Crystal	Space group	System	Method	Result
Ca₂Os₃O₈	Cm	-	r2SCANh	volume 12.4 Å³ per atom
HoPt	Cmcm	(010) face	r²SCAN	surface energy 1.17 J/m²